Calculated properties

Pt<sub>2</sub>ScW<sub>5</sub> (P4/mmm, No. 123) by PBE → theoretical density 16.77 g/cm3, energy relative to the most stable decomposition products 236 meV/atom, cohesion energy 7.33 eV/atom, total density of states (TDOS) at E<sub>F</sub> 0.71 per eV per atom
Lu<sub>3</sub>O<sub>7</sub>Ta (C222<sub>1</sub>, No. 20) by r²SCAN → average volume per atom 12.8 A^3/atom
RbCuZnF6 (Imma) by r²SCAN → net spin moment 0.00 Bohr magnetons per atom
GeLi<sub>2</sub>Mg (P6<sub>3</sub>/mmc, No. 194) by PBE → average volume per atom 18.5 A^3/atom
BrCl<sub>3</sub>CsFTh (Pnma, No. 62) by r2SCAN+rVV10 → theoretical density 3.70 g/cm3, cohesion energy 4.64 eV/atom
H30Si14C6O25 (P1) by r2SCAN+rVV10 (remark: without LO-TO splitting) → highest optical phonon frequency at Γ 3150 1/cm
GaLiO<sub>6</sub>Si<sub>2</sub> clinopyroxene (C2/c, No. 15) by PBE → net spin moment 0.00 Bohr magnetons per atom
layered perovskite F<sub>4</sub>K<sub>2</sub>Ni by PBE → net spin moment 0.00 Bohr magnetons per atom
FeGeMn (P-3m1, No. 164) by r²SCAN → bulk modulus B<sub>0</sub> 96 GPa
Mn<sub>5</sub>Ni<sub>4</sub>O<sub>14</sub> (P-1, No. 2) by r2SCAN+U → theoretical electronic band gap 1.76 eV
AgCs<sub>2</sub>I<sub>6</sub>Y (Fm-3m, No. 225) by r²SCAN → net spin moment 0.00 Bohr magnetons per atom
LiN<sub>2</sub>V (I-42d, No. 122) by r²SCAN → enthalpy of formation -1.00 eV/atom
F<sub>2</sub>LiNa (Fd-3m, No. 227) by HSE06 → theoretical lowest direct bandgap 9.60 eV
As<sub>2</sub>Cd (I4<sub>1</sub>22, No. 98) by r²SCAN → theoretical density 5.71 g/cm3, energy relative to the most stable decomposition products -31 meV/atom, cohesion energy 2.42 eV/atom [measured: density 5.86 g/cm³ (293 K)]
Al<sub>3</sub>La<sub>5</sub>Os (P6<sub>3</sub>/mcm, No. 193) by PBE → net spin moment 0.05 Bohr magnetons per atom
Ba<sub>3</sub>O<sub>9</sub>SrTa<sub>2</sub> (P-3m1, No. 164) by r²SCAN → shear modulus μ 60 GPa, Young's modulus E 152 GPa
CrFeK<sub>4</sub>S<sub>4</sub> (I222, No. 23) by r²SCAN → theoretical lowest direct bandgap 0.98 eV
hexagonal Ni<sub>2</sub>Si by r²SCAN → bulk modulus B<sub>0</sub> 228 GPa [measured: Ni2Si (orthorhombic Pbnm, Pnma): bulk modulus 147 GPa (x-ray diffraction)]
Cl<sub>2</sub>F<sub>3</sub>HP<sub>2</sub> (P1, No. 1) by r2SCAN+D4 → enthalpy of formation -1.51 eV/atom
MnNi<sub>4</sub>Sc (F-43m, No. 216), double counting: fixed, kelvin: 600 by PBEsol+DMFT at 600 K with a fixed double counting, paramagnetic → gap in the paramagnetic DMFT spectral function 0.0 eV, largest long-time local moment (z component, paramagnetic DMFT) 3.8 Bohr magnetons, highest DMFT-calculated instantaneous local moment along the quantization axis 3.91 Bohr magnetons
Ru<sub>5</sub>Si<sub>3</sub> (Pbam, No. 55) by r²SCAN → theoretical density 9.52 g/cm3, energy relative to the most stable decomposition products 38 meV/atom, cohesion energy 6.14 eV/atom, total density of states (TDOS) at E<sub>F</sub> 0.66 per eV per atom
CrVO3 (R-3) by r²SCAN → theoretical density 5.12 g/cm3
CsGaSe<sub>2</sub> (C2/c, No. 15) by PBE → average volume per atom 36.8 A^3/atom
AcCl<sub>3</sub>I (P2<sub>1</sub>, No. 4) by r2SCAN+rVV10 → theoretical density 4.87 g/cm3, energy relative to the most stable decomposition products 49 meV/atom, cohesion energy 4.17 eV/atom